First-principles data

Q: What does LDA give for anatase-structured TiO2–GeO2 ordered as a (100) superlattice (3:1 cation layers per repeat, no external stress) (remark: not checked against measurements)?
A: The energy relative to 0.75 anatase TiO2 + 0.25 rutile GeO2 is 84.3 meV per formula unit.